crystal  symmetry  theory  bulk elastic modulus [GPa]
W3Ir2Ni  No. 123  HSE03  335
LuFeSi  P4/nmm  GGA-PBEsol  118
CoCuAl5  No. 160  PET-OMat-S (machine-learned potential)  104
MoCo3Si4  No. 146  PET-OMat-S (machine-learned potential)  184